{"formula": "AuLa6RhRu2", "sg": "R3, no. 146", "xc": "r²SCAN", "real part of the relative permittivity at 633 nm": 1.3, "imaginary relative permittivity (2nk) at 633 nm": 20}
{"formula": "In9Sc2Sr", "sg": "P4/mmm, no. 123", "xc": "r²SCAN", "atomic volume [Å^3/atom]": 24}
{"formula": "Cl6Cu2K2Mn", "sg": "C2/m, no. 12", "xc": "r2SCAN+U+rVV10 shifted to the HSE06 gap", "principal index of refraction at λ = 589 nm with vibration direction 11° from c": 1.79, "n (E ∥ b, λ = 589 nm)": 1.82, "589 nm refractive index along an indicatrix axis inclined at 20° to a": 1.84}
{"formula": "Ir3MnRu", "sg": "C2/m, no. 12", "xc": "r²SCAN", "plasma energy [eV]": 3.70, "rms Fermi velocity ⟨v_F²⟩^(1/2) [×10⁵ m/s]": 2.90, "figure of merit ρ0λ [×10⁻¹⁶ Ω m²]": 11.5, "smallest principal plasma frequency [eV]": 2.41, "largest principal value of ωp [eV]": 4.69, "ρλ along the most favorable axis [×10⁻¹⁶ Ω m²]": 7.95}
{"formula": "AcBrH2O2", "sg": "P21/m, no. 11", "xc": "r²SCAN", "atomic volume [Å^3/atom]": 15}
{"formula": "Tl2(HF2)F", "sg": "Immm", "xc": "r2SCAN+rVV10", "average Tl Bader charge [e]": 0.86, "average H Bader charge [e]": 0.72, "average F Bader charge [e]": -0.81}
{"formula": "Hg2AsCl", "sg": "Pmma", "xc": "r2SCAN+rVV10", "3p orbital population per Cl atom (occupied states)": 5.7, "band center ε_3p − E_VBM of occupied Cl states [eV]": -2.18}
{"formula": "CsF4PbTl", "sg": "I4mm, no. 107", "xc": "r²SCAN", "average Bader volume of Cs [Å^3]": 37.8, "average Bader volume of Tl [Å^3]": 33.2, "average Bader volume of Pb [Å^3]": 20.8, "average Bader volume of F [Å^3]": 17.7}
{"formula": "S4Sc2Sr", "sg": "Pnma, no. 62", "xc": "r²SCAN", "Vzz at the Sr nucleus [×10²¹ V/m²]": 1.37, "η of the EFG at Sr": 0.26, "absolute value of the nuclear quadrupole coupling constant of strontium [MHz]": 10.1, "highest nuclear quadrupole resonance frequency of strontium [MHz]": 1.67}
{"formula": "Co5RhW2", "sg": "Amm2, no. 38", "xc": "r²SCAN", "plasma energy [eV]": 2.19, "rms Fermi velocity ⟨v_F²⟩^(1/2) [×10⁵ m/s]": 1.97, "figure of merit ρ0λ [×10⁻¹⁶ Ω m²]": 22.4, "smallest principal plasma frequency [eV]": 2.01, "largest principal value of ωp [eV]": 2.31, "ρλ along the most favorable axis [×10⁻¹⁶ Ω m²]": 19.5}
{"formula": "Ge4InPt3Sr2", "sg": "P-4m2, no. 115", "xc": "r²SCAN", "atomic volume [Å^3/atom]": 21}
{"formula": "Au2Mg8Pt", "sg": "C2/m, no. 12", "xc": "r²SCAN", "ΔEf [eV atom⁻¹]": -0.5}
{"formula": "BaF6Mg2", "sg": "P4/mmm, no. 123", "xc": "r2SCAN shifted to the HSE06 gap", "long-wavelength index of refraction": 1.42, "electronic contribution to the dielectric constant": 2.03, "refractive index at a wavelength of 589 nm": 1.43, "static electronic birefringence": 0.002, "double refraction for 589 nm light": 0.002, "Abbe number": 110}
{"formula": "BrF5Rb6", "sg": "C2/m, no. 12", "xc": "r2SCAN+rVV10 shifted to the HSE06 gap", "long-wavelength index of refraction": 1.49, "electronic contribution to the dielectric constant": 2.23, "refractive index at a wavelength of 589 nm": 1.50, "static electronic birefringence": 0.003, "double refraction for 589 nm light": 0.003, "Abbe number": 65}
{"formula": "BaSr2(AsO4)2", "sg": "R-3m", "xc": "r²SCAN", "bulk modulus B0 [GPa]": 87}
{"formula": "GeO3Sn", "sg": "P21/c, no. 14", "xc": "r2SCAN+rVV10 shifted to the HSE06 gap", "threshold energy for direct absorption of 1 per micrometer [eV]": 3.47, "calculated absorption onset relative to the band gap [eV]": 0.61, "threshold energy for direct absorption of 10 per micrometer [eV]": 4.50, "direct-transition absorption coefficient α(589 nm) [per μm]": 0.00, "theoretical maximum power conversion efficiency of a 0.5 μm thick solar cell from direct absorption [%]": 1.6}
{"formula": "La2OSc2Sn2", "sg": "I4/mmm, no. 139", "xc": "r²SCAN", "reflectivity for light of wavelength 450 nm [%]": 39, "reflectivity for light of wavelength 550 nm [%]": 40, "reflectivity for light of wavelength 633 nm [%]": 46, "reflectivity for light of wavelength 650 nm [%]": 47}
{"formula": "BiS5SbSr2", "sg": "Cmc21, no. 36", "xc": "r2SCAN+rVV10", "3p orbital population per S atom (occupied states)": 4.9, "band center ε_3p − E_VBM of occupied S states [eV]": -3.33}
{"formula": "BaF8GdNa2", "sg": "I-4m2, no. 119", "xc": "r²SCAN", "average gadolinium spin moment with its induced spin polarisation included [μ_B]": 5.99}
{"formula": "BiCaLaO", "sg": "P4/nmm, no. 129", "xc": "r2SCAN+rVV10", "reflectivity for light of wavelength 450 nm [%]": 42, "reflectivity for light of wavelength 550 nm [%]": 34, "reflectivity for light of wavelength 633 nm [%]": 30, "reflectivity for light of wavelength 650 nm [%]": 30}
{"formula": "O10Re2Yb3", "sg": "C2/m, no. 12", "xc": "r²SCAN", "Yb 5d partial density of states at the Fermi level per eV per Yb atom": 0.030, "Yb 4f partial density of states at the Fermi level per eV per Yb atom": 4.28, "Re 5d partial density of states at the Fermi level per eV per Re atom": 0.21, "O 2p partial density of states at the Fermi level per eV per O atom": 0.069}
{"formula": "CrK2Mn2O6", "sg": "C2, no. 5", "xc": "r2SCAN+U", "valence band edge splitting ΔEv between spin channels [eV]": 0.47, "opposite-spin conduction band edge above the CBM [eV]": 0.14}
{"formula": "trigonal rubidium hexafluorogermanate", "xc": "r²SCAN", "absolute value of the nuclear quadrupole coupling constant of germanium [MHz]": 4.32, "highest nuclear quadrupole resonance frequency of germanium [MHz]": 0.720, "Vzz at the F nucleus [×10²¹ V/m²]": 13.3, "η of the EFG at F": 0.08}
{"formula": "Ir3Ti2Zn", "sg": "P4/mmm, no. 123", "xc": "r²SCAN", "interband contribution to ε2 at 3 eV": 23, "interband contribution to ε2 at 5 eV": 14}
{"formula": "AuInPd2Sc4", "sg": "R-3m, no. 166", "xc": "r²SCAN", "Sc 3d partial density of states at the Fermi level per eV per Sc atom": 0.79, "Pd 4d partial density of states at the Fermi level per eV per Pd atom": 0.22, "Au 5d partial density of states at the Fermi level per eV per Au atom": 0.064, "In 5s partial density of states at the Fermi level per eV per In atom": 0.040, "In 5p partial density of states at the Fermi level per eV per In atom": 0.31}
{"formula": "Ag2Au5Ge2", "sg": "P-1", "xc": "r²SCAN", "reflectivity for light of wavelength 450 nm [%]": 65, "reflectivity for light of wavelength 550 nm [%]": 69, "reflectivity for light of wavelength 633 nm [%]": 70, "reflectivity for light of wavelength 650 nm [%]": 70}
{"formula": "Ca2Pd3PtAl4", "sg": "P-4m2", "xc": "r²SCAN", "real part of the relative permittivity at 633 nm": -13, "imaginary relative permittivity (2nk) at 633 nm": 9.1}
{"formula": "Ag2InPdSr", "sg": "Imm2, no. 44", "xc": "r²SCAN", "5p orbital population per In atom (occupied states)": 2.3, "indium 5p band centre (filled states only, Fermi level at zero) [eV]": -2.69}
{"formula": "Sr3Au4Ga2", "sg": "C2/m", "xc": "r²SCAN", "real part of the relative permittivity at 633 nm": -5.8, "imaginary relative permittivity (2nk) at 633 nm": 14}
{"formula": "Sr3Nb2O8", "sg": "R-3m", "xc": "r²SCAN", "hull distance [meV/atom]": 62, "atomization energy per atom [eV atom⁻¹]": 6.29, "mass per unit volume [g/cm^3]": 4.70}
{"formula": "CoGe2O6Zn", "sg": "P-1, no. 2", "xc": "r2SCAN+U", "single-crystal elastic constant C44 [GPa]": 55.8, "single-crystal elastic constant C55 [GPa]": 52.1, "single-crystal elastic constant C66 [GPa]": 50.2, "single-crystal elastic constant C14 [GPa]": -5.3, "single-crystal elastic constant C15 [GPa]": -25.5, "single-crystal elastic constant C16 [GPa]": -29.8}
{"formula": "Mn5Co6Ga", "sg": "Cmmm", "xc": "r²SCAN", "remark": "metallic, and in good metals electrons carry most of the heat", "B/G": 1.67, "longitudinal speed of sound [km s⁻¹]": 6.55, "speed of sound (transverse waves) [km s⁻¹]": 3.78, "average elastic wave velocity vm [km s⁻¹]": 4.20, "Debye temperature θD [K]": 555, "minimal lattice thermal conductivity (k_min) [W/m·K]": 1.5}